crystal  symmetry  functional  result
Sr2YNi2GaO7  Ima2  HSE06  calculated lowest direct bandgap 3.11 eV
SrMgVF6  P-31c  r²SCAN + spin-orbit coupling  V orbital moment for magnetization along the c axis -0.027 μ_B; V orbital moment for magnetization along [1 −1 0] -0.025 μ_B
CeBiSe2F2  R-3m  HSE06  calculated band gap 2.0 eV
GdO(OH)  P21/m  r²SCAN  ⟨V_Bader⟩(Gd) 14.6 Å³; ⟨V_Bader⟩(O) 14.6 Å³; ⟨V_Bader⟩(H) 2.7 Å³